Task: estimate the r2SCAN+rVV10 result for monoclinic C₅H₁₀ClN₃ (No. 14).
Answer: G 6.0 GPa, modulus of elasticity 16.0 GPa, lateral contraction ratio ν 0.33, mass per unit volume 1.40 g/cc, hydrostatic bulk modulus 14.3 GPa and Ranganathan–Ostoja-Starzewski anisotropy index 1.5

Q: What does r2SCAN give for tetragonal MgNbGa₂ (No. 123)?
A: The G is 62.7 GPa, the modulus of elasticity is 158 GPa, the lateral contraction ratio ν is 0.26, the mass per unit volume is 6.48 g/cc, the hydrostatic bulk modulus is 109 GPa and the Ranganathan–Ostoja-Starzewski anisotropy index is 0.19.